Computed values

The neutral Hg vacancy in mercury indium telluride HgIn₂Te (R3̄m, rhombohedral) (Hg-rich) was studied in r2SCAN+rVV10, where its defect formation energy equals 0.8 eV.

Within r2SCAN, the neutral Si vacancy in akimotoite (MgSiO₃) (R3̄, rhombohedral) (Si-rich) is found to have a defect formation energy of 14.2 eV.